Simulation summary

Q: What does r2SCAN give for Sr2Ti2O5 (Cmmm)?
A: The ⟨μ_spin(Ti)⟩ including induced moments is 0.77 μB.

Task: estimate the r2SCAN result for rhombohedral La3Pt7Ag2 (R-3m, No. 166).
Answer: electric field gradient V_zz at Ag -13.1 ×10²¹ V/m² and electric field gradient asymmetry η at the silver nucleus 0.00

Q: What does r2SCAN+rVV10 give for C12H21NO (P21)?
A: The V/N is 7.6 Å³/atom.

Task: estimate the r2SCAN+rVV10 result for rhombohedral LaAgTeS (R-3m, No. 166).
Answer: crystal density 6.09 g/cm³